Calculated properties

According to PBE, the point defect W_Ta in rhombohedral TaNb₃C₃ [R3m] (substitution level 1/4) has a density of electronic states g(E) within roughly 0.4 eV on either side of the Fermi level of 0.390 states/eV per atom. At the LDA level, the point defect Y_La in hexagonal LaRu₃B₂ [P6/mmm] (Y doping level: 25%) shows a density of electronic states g(E) within roughly 0.4 eV on either side of the Fermi level of 0.724 states/eV per atom. At the r²SCAN level, trigonal CoNiCu₂Al₆ [P3m1] shows a density of electronic states g(E) within roughly 0.4 eV on either side of the Fermi level of 0.222 states/eV per atom. At the r2SCAN+SOC level, the point defect Br_N in NaCl-type ThN (substitution level 1/16) shows a density of electronic states g(E) within roughly 0.4 eV on either side of the Fermi level of 0.420 states/eV per atom. According to MS2, the point defect Cd_Al in tetragonal RhCuAl₄ [I422] (substitution level 1/16) has a density of electronic states g(E) within roughly 0.4 eV on either side of the Fermi level of 0.418 states/eV per atom. According to PBEsol, orthorhombic WNb₃ [Pmmm] (-0.8% in-plane biaxial strain, (100)-oriented (pseudocubic {110})) has a density of electronic states g(E) within roughly 0.4 eV on either side of the Fermi level of 1.001 states/eV per atom. At the r²SCAN level, S substituting for Se in NiSe2 [Pa-3] (1 in 16) shows a density of electronic states g(E) within roughly 0.4 eV on either side of the Fermi level of 0.592 states/eV per atom. At the PBEsol level, the point defect S_As in trigonal ordered GaAs₀.₅Sb₀.₅ [P3m1] (S doping level: 25%) shows a density of electronic states g(E) within roughly 0.4 eV on either side of the Fermi level of 0.203 states/eV per atom. According to PBE+D3(BJ), tetragonal SeS [P4/mmm] has a density of electronic states g(E) within roughly 0.4 eV on either side of the Fermi level of 0.526 states/eV per atom. According to r²SCAN, trigonal PdNiSi [P31m] has a density of electronic states g(E) within roughly 0.4 eV on either side of the Fermi level of 0.265 states/eV per atom. According to PBE, tetragonal Zr₄CN₃ [P4/mmm] (ε_biaxial = +2.4%, strain plane (001)) has a density of electronic states g(E) within roughly 0.4 eV on either side of the Fermi level of 0.314 states/eV per atom. According to PBE, nickeline (NiAs) [P6₃/mmc] has a density of electronic states g(E) within roughly 0.4 eV on either side of the Fermi level of 0.598 states/eV per atom. According to PBE, Cd substituting for Ir in A15 Ti3Ir [Pm-3n] (25% Cd) has a density of electronic states g(E) within roughly 0.4 eV on either side of the Fermi level of 1.293 states/eV per atom. At the r2SCAN+rVV10 level, orthorhombic RuWO₅ [Pmma] shows a density of electronic states g(E) within roughly 0.4 eV on either side of the Fermi level of 0.188 states/eV per atom. According to PBEsol, the point defect Ta_Nb in L12 NbCo₃ [Pm-3m] (substitution level 1/8) has a density of electronic states g(E) within roughly 0.4 eV on either side of the Fermi level of 1.053 states/eV per atom. According to LAK, the point defect Ta_Pb (q = 0) in hexagonal TaPbS₂ [P6₃/mmc] (calculated in a cell of 32 atoms) has a density of electronic states g(E) within roughly 0.4 eV on either side of the Fermi level of 0.417 states/eV per atom. According to SCAN, the point defect C_Si (q = 0) (next to 4 Ge) in trigonal Si₃CGe₂ [P3m1] (calculated in a cell of 24 atoms) has a density of electronic states g(E) within roughly 0.4 eV on either side of the Fermi level of 0.109 states/eV per atom. According to PBE, cubic Hf₄Co₇Ge₆ [Im-3m] has a density of electronic states g(E) within roughly 0.4 eV on either side of the Fermi level of 0.490 states/eV per atom. At the PBE level, the point defect Ta_W in trigonal ordered W₀.₂₅Mo₀.₇₅N [P-3m1] (substitution level 1/4) shows a density of electronic states g(E) within roughly 0.4 eV on either side of the Fermi level of 0.400 states/eV per atom. According to GFN1-xTB (tight binding), Ta substituting for Nb in NbWS4 [P-6m2] (25% Ta) has a density of electronic states g(E) within roughly 0.4 eV on either side of the Fermi level of 0.462 states/eV per atom. According to PBEsol, RuNi [R-3m] (under -0.8% of biaxial strain in the (0001) plane ({111} on the underlying cubic axes)) has a density of electronic states g(E) within roughly 0.4 eV on either side of the Fermi level of 1.353 states/eV per atom. At the PBE+D3(BJ) level, the point defect As_Se (next to 1 Mo and 2 Nb) in orthorhombic NbMoSe₄ [Pmma] (substitution level 1/16) shows a density of electronic states g(E) within roughly 0.4 eV on either side of the Fermi level of 0.538 states/eV per atom. At the LDA level, Y substituting for Sc in Sc3Al [P63/mmc] (5.56% Y) shows a density of electronic states g(E) within roughly 0.4 eV on either side of the Fermi level of 1.359 states/eV per atom. According to PBEsol, the point defect Hf_Zr in cubic Laves phase ZrV₂ (Hf doping level: 12.5%) has a density of electronic states g(E) within roughly 0.4 eV on either side of the Fermi level of 1.704 states/eV per atom. According to PBE, the point defect V_Pt (q = 0) in niggliite (PtSn) (calculated in a cell of 32 atoms) has a density of electronic states g(E) within roughly 0.4 eV on either side of the Fermi level of 0.408 states/eV per atom. According to TPSS, the point defect Cl_S (site 4 of 5) in monoclinic ordered TiSnS₂.₅Te₁.₅ [Pm] (Cl doping level: 20%) has a density of electronic states g(E) within roughly 0.4 eV on either side of the Fermi level of 0.344 states/eV per atom. According to rev-vdW-DF2, CSi3 [P3m1] has a density of electronic states g(E) within roughly 0.4 eV on either side of the Fermi level of 0.181 states/eV per atom. At the r²SCAN level, a sheet of GeIn2Te4 shows a density of electronic states g(E) within roughly 0.4 eV on either side of the Fermi level of 0.218 states/eV per atom. According to r²SCAN, Zr2NbMoN4 [Pmm2] has a density of electronic states g(E) within roughly 0.4 eV on either side of the Fermi level of 0.373 states/eV per atom. At the r²SCAN level, cubic ReO₃ shows a density of electronic states g(E) within roughly 0.4 eV on either side of the Fermi level of 0.218 states/eV per atom. At the WC level, HfZrN2 [P4/mmm] shows a density of electronic states g(E) within roughly 0.4 eV on either side of the Fermi level of 0.300 states/eV per atom. At the PBEsol level, the point defect Al_Si (site 1 of 3) in monoclinic ordered Sn₀.₁₂₅Si₀.₃₇₅Ge₀.₅ [Cm] (substitution level 1/12) shows a density of electronic states g(E) within roughly 0.4 eV on either side of the Fermi level of 0.118 states/eV per atom.